DFT results

ordered inverse spinel O4SnZn2 [P4122], O-site As, occupying Wyckoff position 8d, a site with 3 Zn and 1 Sn contacts averaging 2.04 Å by DFT-HSE06 (remark: a lower state may be missing; not checked against measurements) → photoluminescence linewidth at 300 K for recombination of a valence-band hole with the defect in charge state -1 0.54 eV
sinoite (N2OSi2), Si-site Sr by DFT-HSE06 (remark: the host's gap may be too narrow) → transition level (2+/0) above E_v 1.11 eV, transition level (2+/0) below E_c 5.49 eV, acceptor level (0/-) above E_v 1.74 eV, acceptor level (0/-) below E_c 4.86 eV